intermetallic Sc2Co3Ga in #194 was studied in PET-OMat-S (machine-learned potential) (remark: doubtful: it relaxed to a cell whose proportions differ from the given one's by over 8%), where its Voigt–Reuss–Hill shear modulus equals 42.27 GPa, its VRH Young's modulus equals 114.0 GPa, its c11 equals 203.1 GPa, its c12 equals 91.86 GPa, its c13 equals 90.53 GPa and its c33 equals 179.1 GPa.
Within PET-MAD-S 1.6+D3(BJ) (machine-learned potential), scandium indium gallium nitride (ScIn2Ga2N5) in #8 is found to have a Voigt–Reuss–Hill shear modulus of 67.17 GPa, a VRH Young's modulus of 176.4 GPa, a VRH Poisson's ratio of 0.313, an aggregate compressional wave velocity VP of 6.428 km/s, a transverse wave speed cT in a polycrystalline solid of 3.354 km/s and a Debye temperature (elastic) of 469.7 K.
Within Stillinger-Weber (force field), CdHg4Se3STe in #20 is found to have a Voigt–Reuss–Hill shear modulus of 19.83 GPa, a VRH Young's modulus of 52.72 GPa, a max. Γ phonon freq. (computed cell) of 329.2 cm⁻¹, a ΔE_mix vs. I-4m2 CdHg4Se4Te and I-4m2 CdHg4S4Te of -0.387 meV atom⁻¹, a VRH Poisson's ratio of 0.330 and an aggregate compressional wave velocity VP of 3.192 km/s.
Within DFT-PBEsol, CsRbLi2Mo2O8 in #143 is found to have a Voigt–Reuss–Hill shear modulus of 10.21 GPa, a VRH Young's modulus of 26.84 GPa, a max. Γ phonon freq. (computed cell) of 921.1 cm⁻¹, a ΔE_mix vs. P63 RbLiMoO4 and P63 CsLiMoO4 of 0.964 meV atom⁻¹, a VRH Poisson's ratio of 0.314 and an aggregate compressional wave velocity VP of 3.264 km/s.